First-principles data

Within rVV10, Nb substituting for W (next to 6 Te) in W2V2S5Te3 (P3m1) (1 in 6) is found to have a density of electronic states g(E) within roughly 0.4 eV on either side of the Fermi level of 0.472 states/eV per atom, a spin polarization P close to the Fermi level of -17.98 %, a total magnetic moment per cell of 4.745 μB and a highest spin moment of any atom of 0.809 μB.
Within r2SCAN, Nb5MoSi2 (P-4m2) is found to have a density of electronic states g(E) within roughly 0.4 eV on either side of the Fermi level of 0.878 states/eV per atom.
Within HSE06, the (0 1 0) face of Bi2Se2Te (Immm) (8.7 Å thick) is found to have an ionization energy of 5.7 eV.
Ga incorporated on the Zn sublattice (site 2 of 5) in Ba2CuZn7 (P-4m2) (x_Ga = 7.14%) was studied in HSE06, where its density of electronic states g(E) within roughly 0.4 eV on either side of the Fermi level equals 0.480 states/eV per atom.